Q: What does DFT (r2SCAN) give for a (101̄0)-oriented surface of hexagonal La₃Ni₂RhSn₃ (No. 189) (film thickness 6.4 Å)?
A: The average DOS within approximately ±0.2 eV of the Fermi level is 0.692 states/eV per atom.

Q: What does SOGGA give for the (110) surface of La3FeC3 (Cmcm) (13.4 Å film)?
A: The average DOS within approximately ±0.2 eV of the Fermi level is 0.643 states/eV per atom, the spin polarisation near the Fermi level is -7.41 % and the highest spin moment of any atom is 0.686 μ_B.

Q: What does HISS give for a (101̄1)-oriented surface of rhombohedral Ag₂Al₂Cu (No. 166) (film thickness 4.9 Å)?
A: The average DOS within approximately ±0.2 eV of the Fermi level is 0.252 states/eV per atom.

Task: estimate the OFR2 result for LaIrAl2 (Cmcm).
Answer: average DOS within approximately ±0.2 eV of the Fermi level 0.703 states/eV per atom

Task: estimate the hybrid DFT (HSE06) result for a (100)-oriented surface of tetragonal Ge₂HfTa₂ (No. 127) (film thickness 3.5 Å).
Answer: average DOS within approximately ±0.2 eV of the Fermi level 0.842 states/eV per atom

Task: estimate the DFT (PBEsol) result for a (101)-oriented surface of tetragonal Ag₄Ca₅Pd (No. 123) (film thickness 14.1 Å).
Answer: average DOS within approximately ±0.2 eV of the Fermi level 0.562 states/eV per atom

Task: estimate the BEEF-vdW result for orthorhombic Au₃Pd₄ (No. 71).
Answer: average DOS within approximately ±0.2 eV of the Fermi level 1.097 states/eV per atom

Q: What does DFT (PBEsol) give for Hf2PdCu (P4/mmm)?
A: The average DOS within approximately ±0.2 eV of the Fermi level is 0.891 states/eV per atom, the average electron speed at the Fermi level is 3.488 10⁵ m/s, the Hill shear modulus is 38.71 GPa, the Hill Young's modulus EH is 107.2 GPa, the second-order elastic constant C11 is 190.0 GPa and the second-order elastic constant C12 is 142.0 GPa.

Task: estimate the hybrid DFT (HSE06) result for a (100)-oriented surface of tetragonal Ni₄Ta₃ (No. 139) (film thickness 6.3 Å).
Answer: average DOS within approximately ±0.2 eV of the Fermi level 0.605 states/eV per atom

Task: estimate the HSEsol result for a (0001)-oriented surface of hexagonal Co₃Ta (No. 194) (film thickness 8.2 Å).
Answer: average DOS within approximately ±0.2 eV of the Fermi level 0.189 states/eV per atom, spin polarisation near the Fermi level -20.39 % and highest spin moment of any atom 1.586 μ_B

Task: estimate the r2SCAN+SOC result for the (110) surface of Rh8Sn (I4/mmm) (11.5 Å film).
Answer: average DOS within approximately ±0.2 eV of the Fermi level 1.451 states/eV per atom

Task: estimate the r2SCAN+D3(BJ)-ATM+SOC result for a freestanding sheet of monoclinic Hf₂NbS₈Sn (No. 10) (2 layers thick).
Answer: average DOS within approximately ±0.2 eV of the Fermi level 0.265 states/eV per atom

Q: What does TASK give for orthorhombic Au₄GaHf (No. 65)?
A: The average DOS within approximately ±0.2 eV of the Fermi level is 0.224 states/eV per atom.

Q: What does DFT (LDA) give for a (010)-oriented surface of orthorhombic Ni₅Ti (No. 65) (film thickness 5.3 Å)?
A: The average DOS within approximately ±0.2 eV of the Fermi level is 1.231 states/eV per atom.

Task: estimate the BLYP result for a (110)-oriented surface of tetragonal ordered Mg₀.₂Zn₀.₈Rh (No. 123) (film thickness 8.5 Å) (remark: doubtful).
Answer: average DOS within approximately ±0.2 eV of the Fermi level 0.798 states/eV per atom

Q: What does hybrid DFT (HSE06) give for a (100)-oriented slab of RuZn₃ (thickness ~7 Å, Ag replacing the outermost Zn atoms)?
A: The average DOS within approximately ±0.2 eV of the Fermi level is 0.270 states/eV per atom, the spin polarisation near the Fermi level is 20.30 % and the highest spin moment of any atom is 1.378 μ_B.